cubic Y2O3, Zr atom occupying an Y lattice site complexed with a Ca atom occupying an Y lattice site (ZrY–CaY), charge -1, spin 1/2, on the Y site with 6 O at a mean 2.28 Å and the Y site with 6 O at a mean 2.28 Å, about C1 symmetry, nucleus: Y with 6 O at 2.24 to 2.37 Å, 3.81 Å from the atom with the most spin
functional: HSE06
remark: hardly checked against measurements for such a metal; the orbital term is left out, and may be large; the isotropic part lacks core polarization
smallest-magnitude principal value of the ⁸⁹Y hyperfine tensor: -9.26 MHz
intermediate-magnitude principal value of the ⁸⁹Y hyperfine tensor: -10.4 MHz
largest-magnitude principal value of the ⁸⁹Y hyperfine tensor: -16.8 MHz